Calculated properties

DFT (PBEsol) gives KRb3Li4Te4 (I4mm) a volume per atom of 30.8 Å^3/atom.
TM predicts that an isolated sheet of monoclinic CdPSe2S (C2/m) (2 layers) has an ionization potential (IP) of 5.81 eV.
HSE12s predicts that tetragonal TlCuF3 (100) (I4/mcm) (8.9 Å film) has an electronic DOS in a window of about ±0.2 eV centered on the Fermi energy of 0.189 states/eV per atom.
vdW-DF-cx gives Fe6BGe2 (P-62m) an electronic DOS in a window of about ±0.4 eV centered on the Fermi energy of 0.710 states/eV per atom, a near-EF spin polarization of -45.40 % and a maximum local spin moment of 2.214 Bohr magnetons.
DFT (PBEsol) gives Ag substituting for Mn (next to 4 Al and 4 Mn) in Mn2CoAl (F-43m) (25% Ag) (remark: doubtful: the moment doesn't fit the electron count, so bands are partly filled on this k-mesh) a cell spin magnetic moment of 6.923 Bohr magnetons and a maximum local spin moment of 2.817 Bohr magnetons.
hybrid DFT (HSE06) predicts that tetragonal PdAl5 (I4/mcm) has an electronic DOS in a window of about ±0.4 eV centered on the Fermi energy of 0.220 states/eV per atom.
HISS gives tetragonal BaYCo4P4 (101) (P4/mmm) (10.6 Å film) (remark: doubtful: it includes the strain energy of another functional's geometry) an E_surf of 1.17 J/m^2.
DFT (r2SCAN) gives a thin film exposing the (11-20) face of YAu2In (about 9 Å thick (on the ordered crystal's own axes), with Pd for the outermost Au) a work function of 3.93 eV.